According to HSE06, interstitial rhodium (Rh<sub>i</sub>) in monoclinic HfO<sub>2</sub> (charge 0, spin 1/2, about C1 symmetry, nucleus: Hf with 7 O at 2.04 to 2.35 Å, 2.9 Å from the atom with the most spin) (remark: hardly checked against measurements for such a metal; this charge is never the stable one; the isotropic part lacks core polarization) has an isotropic ¹⁷⁷Hf hyperfine coupling a of -4.41 MHz and an axial ¹⁷⁷Hf hyperfine coupling b (A∥ = a + 2b) of -0.24 MHz.